Crystal & Space group & Theory & Result \\
\hline
MgRuGe & I4mm, No. 107 & r2SCAN & states at the Fermi level per eV per atom of its element (Ru 4d) 0.18; states at the Fermi level per eV per atom of its element (Ge 4s) 0.019; states at the Fermi level per eV per atom of its element (Ge 4p) 0.071 \\
Ba2Sr3Al5Ge & P-6m2, No. 187 & r2SCAN & states at the Fermi level per eV per atom of its element (Ba 5d) 0.14; states at the Fermi level per eV per atom of its element (Sr 4d) 0.25; states at the Fermi level per eV per atom of its element (Al 3p) 0.25; states at the Fermi level per eV per atom of its element (Ge 4s) 0.005; states at the Fermi level per eV per atom of its element (Ge 4p) 0.27 \\
NdNi2Ge2 & I4/mmm, No. 139 & r2SCAN & states at the Fermi level per eV per atom of its element (Nd 5d) 0.74; states at the Fermi level per eV per atom of its element (Ni 3d) 0.83; states at the Fermi level per eV per atom of its element (Ge 4s) 0.041; states at the Fermi level per eV per atom of its element (Ge 4p) 0.34 \\
BiZrS2 & C2/c & r2SCAN & states at the Fermi level per eV per atom of its element (Bi 6s) 0.026; states at the Fermi level per eV per atom of its element (Bi 6p) 0.60; states at the Fermi level per eV per atom of its element (Zr 4d) 0.91; states at the Fermi level per eV per atom of its element (S 3p) 0.11 \\
Ba2SrAu3 & P-3m1, No. 164 & r2SCAN & states at the Fermi level per eV per atom of its element (Ba 5d) 1.06; states at the Fermi level per eV per atom of its element (Sr 4d) 0.71; states at the Fermi level per eV per atom of its element (Au 5d) 0.052 \\
Sr4Cu3Mn2O4Se4 & C222, No. 21 & r2SCAN & states at the Fermi level per eV per atom of its element (Sr 4d) 0.006; states at the Fermi level per eV per atom of its element (Cu 3d) 0.022; states at the Fermi level per eV per atom of its element (Mn 3d) 0.26; states at the Fermi level per eV per atom of its element (O 2p) 0.073; states at the Fermi level per eV per atom of its element (Se 4p) 0.029 \\
SrCaPd2Zn & Imm2, No. 44 & r2SCAN & states at the Fermi level per eV per atom of its element (Sr 4d) 0.53; states at the Fermi level per eV per atom of its element (Ca 3d) 0.33; states at the Fermi level per eV per atom of its element (Pd 4d) 0.11; states at the Fermi level per eV per atom of its element (Zn 3d) 0.008 \\
Hf3Ir3GaGe2 & P-62m, No. 189 & r2SCAN & states at the Fermi level per eV per atom of its element (Hf 5d) 0.46; states at the Fermi level per eV per atom of its element (Ir 5d) 0.32; states at the Fermi level per eV per atom of its element (Ga 4s) 0.006; states at the Fermi level per eV per atom of its element (Ga 4p) 0.17; states at the Fermi level per eV per atom of its element (Ge 4s) 0.012; states at the Fermi level per eV per atom of its element (Ge 4p) 0.079 \\